Formula & Symmetry & Case & observed & Theory & Result \\
\hline
monoclinic Hf₈C₃N₃ & C2/m, no. 12 & +2% isotropic strain within the (001) plane & - & AM05 & near-Fermi-level density of states (DOS, window half-width ≈ 0.4 eV) 0.428 states/eV per atom \\
orthorhombic SnMnCu₂ & Cmcm, no. 63 & -1.5% isotropic strain within the (100) plane & unstrained SnMnCu2 (Fm-3m): saturation moment per atom = 1.02 μB & PBEsol & net spin moment 0.81 μ_B/atom \\
4H-ZnS & P63mc & - & a = 3.82, c = 12.48 Å (4H); ZnS (phase not stated): density = 4.09 g/cm³ (Irtran 2) & PBE & unit-cell edge length a 3.852 angstrom; c lattice constant 12.61 angstrom; calculated density 3.994 g/cm3; average nearest-neighbor distance 2.360 angstrom; minimum distance from S to its nearest neighbors 2.360 angstrom; largest S–ligand distance in the first coordination shell 2.365 angstrom \\
tetragonal sodium niobium oxide & P4/mbm, no. 127 & - & NaNbO3 (Pbcm): band gap = 3.4 eV (photoconductivity) & r²SCAN & theoretical band-gap energy 2.10 eV \\